First-principles data

compound; case; functional; remark; result
Ga-on-As substitution close to the Al₂O₃/In₀.₅Ga₀.₅As(110) heterointerface; site 9.1 Å inside In₀.₅Ga₀.₅As from interface 2, where the lower (110) face of In₀.₅Ga₀.₅As meets Al₂O₃, with 2 Ga and 2 In nearest neighbours; DFT-HSE06; one site in one model; "net spin magnetic moment in charge state +2 0.00 μB; nearest-neighbor distance of the Ga atom, to Ga, charge state +2 2.452 Å; IAO charge of the Ga atom, charge state +2 0.10 e"
gallium vacancy near the interface of HfO₂ with the (110) surface of GaAs; GaAs side of interface 2, 7.1 Å in, lower GaAs (110) face against HfO₂, 4 As first neighbours; DFT-HSE06; "one site in one model; the defect moves or rebonds away from this site"; "net spin magnetic moment in charge state +2 1 μB; shortest As-As distance across the vacancy in charge state +2 2.48 Å; Hirshfeld spin on the main spin-bearing atom, Ga, q = +2 0.35 μB"
vacancy on the Ga site near the interface of SiO₂ on both polar surfaces of GaN; 3.3 Å into the GaN from interface 1 (Ga-face (0001) GaN against SiO₂), site bonded to 4 N; DFT-HSE06; one site in one model; "net spin magnetic moment in charge state -2 1 μB; shortest N-N distance across the vacancy in charge state -2 3.40 Å; Hirshfeld spin on the main spin-bearing atom, N, q = -2 0.76 μB"
Mg_Hf defect near the interface between amorphous HfO₂ and the amorphous SiO₂ beneath it; site in the amorphous SiO₂ film, 0.2 Å off interface 2, CN = 7 (O); DFT-HSE06; one site in one model; "net spin magnetic moment in charge state 0 0.00 μB; length of the shortest bond formed by the Mg atom, with O, charge state 0 1.962 Å; IAO charge of the Mg atom, charge state 0 1.67 e"
C vacancy near the interface of SiO₂ on the (11̄00) face of 4H-SiC; 0.2 Å from interface 1 inside the 4H-SiC, coordinated by 1 O and 3 Si; DFT-HSE06; "one site in one model; the defect moves or rebonds away from this site; its rebonding leaves an atom further out short of a bond"; "net spin magnetic moment in charge state 0 0.00 μB; minimum cross-vacancy O-Si distance, q = 0 1.81 Å"
one Br atom on free-standing monolayer 1H-WS₂ with two S vacancies, one in each face and as close as they can be; at its landing spot on the sheet; RPBE-D3(0) on r2SCAN+rVV10 geometries; -; total spin magnetic moment 1 μB
V_O + Cl near the interface of amorphous HfO₂ on single-layer WS₂; distance from interface 1 into the amorphous HfO₂: 1.1 Å; HSE06+D3(BJ); one site in one model; "net spin magnetic moment in charge state +1 0.00 μB; length of the shortest bond formed by the Cl atom, with Hf, charge state +1 2.485 Å; IAO charge of the Cl atom, charge state +1 -0.26 e"
near-interface H interstitial at HfO₂ on GaN(0001); 4.6 Å into amorphous HfO₂ from interface 2, N face (0001̄) of GaN against HfO₂, bonded to 1 O at charge +1 and to 3 Hf at charge -1; DFT-HSE06; one site in one model; "net spin magnetic moment in charge state +1 0.00 μB; length of the shortest bond formed by the H atom, with O, charge state +1 0.963 Å; IAO charge of the H atom, charge state +1 0.39 e"
N_O defect near the interface between amorphous SiO₂ and the amorphous InGaZnO₄ beneath it; 6.5 Å from interface 1 in a-InGaZnO₄, coordinated by 1 Ga, 1 In and 1 Zn; DFT-HSE06; one site in one model; "net spin magnetic moment in charge state +3 0.00 μB; length of the shortest bond formed by the N atom, with O, charge state +3 1.399 Å; IAO charge of the N atom, charge state +3 -0.23 e"
a Si dangling bond (backed by three O) with added OH near the interface of SiO2 on Si(001) (model 2); 2.6 Å into the amorphous SiO2 from interface 1; DFT-HSE06; "one site in one model; its depth differs with its charge"; net spin magnetic moment in charge state 0 0.00 μB
an O vacancy with added N near the interface of HfO2/SiO2 on Si0.75Ge0.25(001) strained to Si; 0.1 Å into the amorphous SiO2 from interface 1, the upper (001) face of Si0.75Ge0.25 against SiO2; DFT-HSE06; one site in one model; "net spin magnetic moment in charge state +1 0.00 μB; length of the shortest bond formed by the N atom, with Si, charge state +1 1.669 Å; IAO charge of the N atom, charge state +1 -1.04 e"
V_Si near the interface of HfO₂ over SiO₂ on Si(110); 4-fold Si-coordinated site in Si, 6.5 Å away from interface 1, where the upper Si(110) face meets SiO₂; DFT-HSE06; one site in one model; "net spin magnetic moment in charge state -1 1 μB; shortest Si-Si distance across the vacancy in charge state -1 2.60 Å; Hirshfeld spin on the main spin-bearing atom, Si, q = -1 0.34 μB"